Computed values

When SiC (polytype 3C, space group F-43m, dopant Bi, Si-site dopant occupancy 3.7%, concentration 1.8×10²¹ cm⁻³) (periodically repeated neutral dopants, lattice constants fixed at the undoped r2SCAN values, no SOC) is calculated with LAK on r2SCAN geometries (remark: not checked against measurements), the mean energy of the Bi s level in the conduction band (above the valence band edge) is 3.82 eV, the bottom of the Bi s level in the conduction band (above the valence band edge) is 3.34 eV, the top of the Bi s level in the conduction band (above the valence band edge) is 4.27 eV, the filling of the Bi s level in the conduction band is 0.0 % and the share on Bi of the Bi s level in the conduction band is 32 %. We ran rev-vdW-DF2 on AlH(CH3)2Cl adsorbed on Al-terminated θ-CuAl2(001) (remark: an adsorbate has partly split) and found that its net Bader charge on the adsorbate is -1.11 e, its work function change on adsorption (one adsorbate per 1.46 nm²) is 0.31 eV and its highest harmonic wavenumber of the adsorbate is 3015 cm-1. We ran r2SCAN+rVV10 on an orthorhombic (Pca2_1) Hf₀.₅Zr₀.₅O₂(001) ferroelectric capacitor with W(110) electrodes at zero bias (8 cation planes thick, ordered alloy, bcc W strained to fit the film, abrupt single-domain model, polarization counted from cubic fluorite, polarized from bottom to top, with one O moved from the film's outermost layer into the electrode at the bottom interface, one per 79 Å², neutral cell, planes counted from the interface that the polarization points away from) (remark: not checked against measurements; the moved atom left the layer that it was put in) and found that its mean cation Bader charge in cation plane 7 is 2.66 e and its mean cation Bader charge in cation plane 8 is 2.28 e. We ran PBE0-D3(BJ) on the gas-phase reaction BiH2(iPr) → BiH3 + propene (remark: not checked against measurements) and found that its reaction enthalpy at 298 K is 98.5 kJ/mol and its reaction entropy at 298 K and 1 bar is 152 J/(mol K). We ran r2SCAN+rVV10//rev-vdW-DF2 on the reaction CH3CH2CH2C* → CH3CH2CHC* + H* on Ni(111) (remark: the same calculation in rev-vdW-DF2 missed its lab check) and found that its activation barrier from the adsorbed reactant is 0.69 eV. When the Ti vacancy on Si-terminated C54 TiSi2(111) (ideal cut, with a the shortest axis and c the longest) is calculated with RPBE + transition-state theory with r2SCAN vibrations (remark: the same calculation in r2SCAN missed its lab check on pure metals' adatoms; a lower path may exist; another, rearranged cut of this plane is lower), the log10 of the defect's own diffusion coefficient in cm²/s at 300 °C (across [-110]) is -25.7, the log10 of the surface mass-transport diffusivity δD in cm³/s at 100 °C (across [-110], stoichiometric crystal) is -58.9, the log10 of the surface mass-transport diffusivity δD in cm³/s at 300 °C (across [-110], stoichiometric crystal) is -41.3 and the log10 of the surface mass-transport diffusivity δD in cm³/s at 400 °C (across [-110], stoichiometric crystal) is -36.5. When the reaction Mo(PhEt)* + O* → Mo(cyclo[C(CHCH3)CHCHCHCHCH])* + OH* on Mo(111) (PhEt: ethylbenzene) is calculated with optB88-vdW//rev-vdW-DF2 (remark: the same calculation in rev-vdW-DF2 missed its lab check), the activation barrier from the separately adsorbed reactants is 1.02 eV. We ran DFT (PBEsol) on Cu4 cluster on Rh(111) (best structure from the search, no reaction with the substrate) (remark: the same calculation in r2SCAN+rVV10 missed its lab check) and found that its binding energy per atom against isolated adatoms (positive if bound) is 0.33 eV, its energy to detach one atom as an isolated adatom is 0.48 eV, its energy per atom relative to the bulk metal is 0.32 eV, its binding energy per atom against free atoms (positive if bound) is 3.75 eV and its energy to split into adsorbed clusters of 2 and 2 atoms is 0.78 eV. When H2 adsorbed on a full inhibitor layer of (dimethylamino)trimethylsilane (bound by SiMe3(NMe2) → SiC5H14N* + ½ H2; 1.8 per nm²) on clean Pt(111) (slab cell with a surface area of 1.67 nm²) is calculated with rev-vdW-DF2//r2SCAN+rVV10 (remark: r2SCAN+rVV10 missed its lab check on layers' densities and losses), the molecular adsorption energy (negative if bound) is -0.04 eV. We ran scalar-relativistic PBE0 on the H–Co pair (neutral atoms, isolated) (lowest-energy electronic solution found, vs. two non-interacting atoms) (remark: not checked against measurements) and found that its interaction energy (0.6 Å apart) is 31.42 eV, its interaction energy (0.7 Å apart) is 17.28 eV, its interaction energy (0.8 Å apart) is 9.321 eV, its interaction energy (0.9 Å apart) is 4.809 eV, its interaction energy (1 Å apart) is 1.725 eV and its interaction energy (1.1 Å apart) is -0.169 eV. When the reaction Ti(CH3)Cl3(g) + 5/2 [AlCl3]2(g) + 15/2 H2(g) → Al3Ti(s) + Al(CH3)Cl2(g) + AlCl(g) + 15 HCl(g) is calculated with CCSD(T) with measured sublimation enthalpies and rev-vdW-DF2's formation energy of the solid, the reaction enthalpy at 298 K is 18.69 eV. When tantalum substituted on the hafnium site at the 180° domain wall on (010) in ferroelectric Pca2_1 HfO₂ (tetragonal mode in antiphase across the wall, in-register polar layers (Pbca-like), +1 charge state, defect position (0, 0, 0) in nonpolar parent cell units, one defect every 53 Å² of wall, wall motion via oxygen crossing the cation layer) is calculated with LDA on r2SCAN+rVV10 geometries (remark: not checked against measurements; uncorrected for its images' field, which can attract the wall), the barrier for the wall to step through the defect (easier direction) is 0.946 eV, the barrier for the wall to step through the defect (harder direction) is 0.963 eV, the highest overall climb for the wall to pass the defect (easier direction) is 0.977 eV and the highest overall climb for the wall to pass the defect (harder direction) is 0.977 eV. We ran DFT (r2SCAN) on brittle cleavage parallel to the (311) crystallographic plane of cubic titanium carbide [Fm3̄m, no. 225] (remark: this method missed its lab check; may depend on the slab's thickness; r2SCAN probably overstates the clean faces' magnetism; leaves out plastic flow and lattice trapping) and found that its Griffith mode-I fracture toughness is 1.63 MPa m^0.5. We ran PBE0-D3(BJ)/SMD//B3LYP-D4 on aqueous-phase scission of the tin–oxygen bond in Sn(OH)₃-OSn(OH)₃ (a molecular model for SnO₂) by H₃PO₄ (3 additional explicit water molecules, 1 M etchant, pathway in which the metal first binds the incoming group) (remark: this method missed its lab check; the change with temperature is unreliable; rough, as its top isn't a saddle; the metal has fewer neighbors than in many solids, so may react far more easily than its film; the metal may hold too few waters; ωB97M-V's barriers on metals are below measured ones; forms with a further bridge, which can be much lower, were left out) and found that its log10 of the Eyring rate per bond in s⁻¹ (80 °C, 1 mol/L of etchant) is 7.4 and its log10 of the Eyring rate per bond in s⁻¹ (160 °C, 1 mol/L of etchant) is 8.3. We ran ωB97M-V//ωB97X-D3(BJ) on the gas-phase dissociative ionization e⁻ + ZnEt2(SMe2) → ZnEt(SMe2) + C2H5⁺ + 2 e⁻ (remark: not checked against measurements) and found that its thermochemical threshold energy at 0 K is 10.89 eV. We ran scalar-relativistic ωB97M-V on the H–Cs pair (neutral atoms, isolated) (lowest-energy electronic solution found, vs. two non-interacting atoms) (remark: not checked against measurements) and found that its interaction energy (0.05 Å apart) is 10209.2 eV, its interaction energy (0.07 Å apart) is 6371.4 eV, its interaction energy (0.1 Å apart) is 3698.9 eV, its interaction energy (0.125 Å apart) is 2567.3 eV, its interaction energy (0.15 Å apart) is 1885.3 eV and its interaction energy (0.2 Å apart) is 1134.8 eV. We ran DFT (r2SCAN) on an O atom (bonded to 1 In and 2 Ga; 2.52 Å from the defect) at an O vacancy holding one H (charge -1; as H on metal; the missing O was bonded to 1 In, 1 Ga and 1 Zn; nearest metals Zn at 1.5 Å, Ga at 2.0 Å, In at 2.8 Å, In at 3.2 Å and Ga at 3.3 Å) in amorphous InGaZnO₄ cooled from the melt at 270 K/ps (remark: not checked against measurements; a learned potential made the glass; it may ionize in a larger cell; metals trap two of the electrons, and in HSE06 such forms are almost never as stable as charge +1; without the cell's charged background, about 0.2 eV higher per unit of positive charge; with the core hole its sign may differ) and found that its initial-state O 1s binding-energy shift (relative to its element's mean in the defect-free film) is 0.07 eV and its initial-state O 1s binding-energy shift (relative to the same atom without the defect) is 0.15 eV. We ran DFT (r2SCAN) on cleavage on the (211) plane of NbC [Fm-3m] (a cut that shares one atomic plane's atoms between the two sides, with C outermost on one side and Nb on the other) (remark: this cut was chosen for its relaxed work, and a flat one may break fewer bonds) and found that its density of broken bonds is 32.5 per nm². We ran rev-vdW-DF2 on r2SCAN+rVV10 geometries on one Ru atom on free-standing pristine monolayer 1H-WSe2, at 2% biaxial tension (remark: not checked against measurements) and found that its barrier to pass through the sheet from its deepest site is 0.93 eV. When an O atom (bonded to 2 Ga and 1 Zn at 1.87 to 1.99 Å) in non-crystalline In–Ga–Zn oxide with [In]:[Ga]:[Zn] = 2:3:1 (non-defective cell, melt-quench realization 2) is calculated with r2SCAN with semicore states (remark: such values missed their lab check; a learned potential made the glass), the quadrupole coupling C_Q of ¹⁷O is -2.62 MHz. We ran DD-r2SCAN on a substitutional rhenium impurity at the hafnium site (Re_Hf) in monoclinic hafnium oxide (N↑ − N↓ equivalent to 2 μB at q = +1 and 3 μB at q = 0) (remark: a lower electronic state was found; such values missed their lab check) and found that its relaxation energy (charge +1, from the geometry of charge 0) is 1.49 eV, its Huang Rhys factor (charge +1, from the geometry of charge 0) is 40, its effective phonon energy (charge +1, along the +1/0 configuration coordinate) is 33 meV, its relaxation energy (charge 0, from the geometry of charge +1) is 1.72 eV, its Huang Rhys factor (charge 0, from the geometry of charge +1) is 62 and its effective phonon energy (charge 0, along the +1/0 configuration coordinate) is 25 meV. We ran DD-RSH-CAM on a substitutional boron impurity at the selenium site (B_Se) in 2H-molybdenum diselenide and found that its emission width at 300 K (electron capture at charge 0) is 0.18 eV. We ran optB88-vdW//r2SCAN+rVV10 on the reaction Hf(NO3)4 → HfN4O12* (with its ring open) at a full inhibitor layer of acetylacetone (enol) (bound by Hacac → C5H7O2* + ½ H2; 2.7 per nm²), less one molecule per cell, on clean W(110) (slab cell with a surface area of 1.48 nm²) (remark: not checked against measurements; its electronic state is in doubt; other bonds change too) and found that its reaction energy (from the separated reactants to the adsorbed products) is -17.00 eV. When the reaction 2 P (top layer) → P2(g) + a dimer vacancy (desorption of a group V dimer) at the two atoms of one dimer (bare P and bare P) on clean Si(001)-2×1 (2.36 nm² cell) is calculated with RPBE//r2SCAN+rVV10 (remark: not checked against measurements; a spin crossing wasn't calculated; its electronic state is in doubt; no saddle was found), the activation barrier is 4.10 eV.